DFT results

the reaction Ni(tmeda)Cl2* → Ni(CH3N(CH2)CH2CH2N(CH3)CH3)Cl2* + H* on Ni/Si-terminated NiSi(111) precovered with 7.8 Ni per nm², 1.54 nm² cell, tmeda: tetramethylethylenediamine | harmonic transition-state theory on rev-vdW-DF2 (remark: this method missed its lab check on clean surfaces' barriers; an adsorbed state may be short-lived; it may split as it lands; may be too fast, as any rise to the separated fragments isn't counted) | log10 of the forward rate constant in s⁻¹ (200 °C) 3.0 | log10 of the forward rate constant in s⁻¹ (300 °C) 4.7 | log10 of the forward rate constant in s⁻¹ (400 °C) 5.9
reaction Zr(N(CH3)2)3(Cp)* → Zr(N(CH3)2)3* + (Cp)* on Al-terminated D023-ZrAl3(110) | harmonic transition-state theory on RPBE//rev-vdW-DF2 (remark: only an estimate, as no saddle converged; the reactant is unbound in this method, so this means little) | log10 of the forward rate constant in s⁻¹ (200 °C) 3.0 | log10 of the forward rate constant in s⁻¹ (300 °C) 5.0 | log10 of the forward rate constant in s⁻¹ (400 °C) 6.4
reaction RhCp(CO)2* → Rh(cyclo[CCHCHCHCH])(CO)2* + H* on Rh(211) precovered with 7.3 CO per nm², 1.78 nm² cell | harmonic transition-state theory on optB88-vdW//rev-vdW-DF2 (remark: the same calculation in rev-vdW-DF2 missed its lab check on clean surfaces' barriers; the barrier may be too high, as the path starts above the reactants' lowest state; may be too fast, as any rise to the separated fragments isn't counted) | log10 of the forward rate constant in s⁻¹ (200 °C) 2.8 | log10 of the forward rate constant in s⁻¹ (300 °C) 4.7 | log10 of the forward rate constant in s⁻¹ (400 °C) 6.1 | log10 of the reaction probability per collision from the gas (300 °C, if the layer doesn't block it) 0.0
reaction Ir(MeCp)(chd)* → Ir(MeCp)* + chd* on Ir(111) precovered with 5.6 NH per nm², 1.61 nm² cell, chd: 1,3-cyclohexadiene | harmonic transition-state theory on rev-vdW-DF2 (remark: this method missed its lab check on clean surfaces' barriers; the layer has a lower arrangement that the search missed; the search may have missed a lower arrangement of the layer; a lower path, on which other bonds change too, may exist; DFT didn't follow the whole path; may be too fast, as any rise to the separated fragments isn't counted) | log10 of the forward rate constant in s⁻¹ (200 °C) -6.3 | log10 of the forward rate constant in s⁻¹ (300 °C) -2.8 | log10 of the forward rate constant in s⁻¹ (400 °C) -0.3 | log10 of the reaction probability per collision from the gas (300 °C, if the layer doesn't block it) -12.5